First-principles data

## YScAl2O6 (space group #164), -1.2% biaxial strain in the (10-10) plane
DFT (PBEsol) results
volume: 10.9 Å³/atom

## GaGe2SbTe5 (space group #156), +1.5% biaxial strain in the (0001) plane, other dimensions held
DFT (PBE) results
average DOS within approximately ±0.2 eV of the Fermi level: 0.281 states/eV per atom

## Li2Ni3F8 (space group R-3m)
rev-vdW-DF2 results
heat of formation: -2.13 eV per atom

## ZrGeSi2O8 (space group #10), -1% biaxial strain in the (100) plane
DFT (PBE) results
electron effective mass: 0.71 m_e